Computed values

Ag-doped Σ9 (114)[1-10] symmetric tilt grain boundary of fcc Cu, on an Cu site in the boundary plane, one solute per 1.08 nm²
functional: r²SCAN
remark: this method missed its lab check
energy of the segregated solute minus that of the solute on a substitutional site in bulk Cu: -0.01 eV